Simulation summary

At the DFT (PBEsol) level, Mn2Pt10AsP (#139) shows a density of states within about 0.4 eV of the Fermi energy of 0.475 states/eV per atom, a spin polarization P close to the Fermi level of 38.16 %, a max. atomic spin moment ms of 3.845 Bohr magnetons, an orbital contribution to the magnetic moment of the most magnetic element of 0.022 Bohr magnetons, an energy of mixing ΔE_mix (reference states: MnPt5P and MnPt5As, both in space group P4/mmm) of 7.251 meV atom⁻¹ and a G_VRH of 81.19 GPa.
According to r2SCAN+rVV10, substitutional lead on the aluminum site (Pb_Al) in Ti-Mn-Fe-Al compound TiMnFeAl (#216) (1 in 8) (remark: doubtful) has a density of states within about 0.4 eV of the Fermi energy of 0.562 states/eV per atom, a spin polarization P close to the Fermi level of -12.46 %, a total spin moment ms of the cell of 33.65 Bohr magnetons and a max. atomic spin moment ms of 3.397 Bohr magnetons.
According to DFT (r2SCAN), Pb2Cd2S3Te (010) (#8) (4.1 Å film) has a VBM depth below vacuum of 5.48 eV.
At the hybrid DFT (HSE06) level, substitutional zinc on the indium site (Zn_In) in Cd-In compound Cd3In (#123) (under +0.8% of biaxial strain in the (001) plane, 25% Zn) (remark: doubtful) shows a density of states within about 0.4 eV of the Fermi energy of 0.318 states/eV per atom.